Crystal; Symmetry; System; Theory; Remark; Result; experiment
YZnGa; P6_3mc; -; PET-OMAD-S (machine-learned potential); -; formation enthalpy -0.64 eV atom⁻¹; -
PdNi2Al; P4/mmm; at 2.5 GPa; HSE; -; mean atomic volume 12.5 Å³/atom; -
MgHfFe4; F-43m; -; HSE; -; net magnetization 1.56 Bohr magnetons per atom; -
LaAg3In2; Cmmm; -; AM05; -; mean atomic volume 22.0 Å³/atom; -
Ba2CaO3; C2/c; +3.6% shear deformation between [001] and [010]; r²SCAN; -; calculated electronic band gap 3.71 eV; -
ScGaAl2N4; R3m; +0.75% biaxial strain in the (0001) plane; PET-OMAD-S+D3(BJ) (machine-learned potential); -; "E_strain 1.491 meV/atom; mean biaxial stress (tension positive) 2.789 GPa"; -
Hg3SSeTe; Imm2; -; LAK; doubtful: it includes the strain energy of another functional's geometry; formation enthalpy -0.02 eV atom⁻¹; -
NaLa2TaO6; P2_1/c; -; r²SCAN; -; mean atomic volume 13.9 Å³/atom; -
Sn2PbGeSe8; P2/m; +4.5% shear deformation between [100] and [010]; HSE; -; calculated electronic band gap 0.00 eV; -
silver(I,III) oxide; P4_2/mmc; -; GGA-PBEsol; -; "a-axis lattice constant 3.230 angstrom; length of lattice vector c 5.477 angstrom; crystal density 7.199 g/cm³; mean nearest-neighbour distance 2.117 angstrom"; AgO (P21/c): density = 7.48 g/cm³
Pt3Au6ZnHg2; Cmm2; -; GGA-PBEsol; -; DOS within ~0.4 eV of EF 0.319 states/eV per atom; -
CoPdNi2; R3m; (0001) in-plane biaxial strain of +2.4%; HSE; -; net magnetization 1.02 Bohr magnetons per atom; -
potassium aurate; Cmcm; +1.5% biaxial (001) strain at constant perpendicular cell length; GGA-PBEsol; -; total (electronic + ionic) dielectric constant 6.7; -
MgCdGe2Bi2As2; C2; -; optB88-vdW; doubtful: it includes the strain energy of another functional's geometry; mixing energy relative to MgCdGe2As4 and MgCdGe2Bi4 in the I-4 structure 28.40 meV/atom; -
Sc4Se3O4; Amm2; -; r²SCAN; -; formation enthalpy -2.91 eV atom⁻¹; -
B2Al4AsSb5; P3m1; -; r2SCAN+SOC; -; mean atomic volume 24.6 Å³/atom; -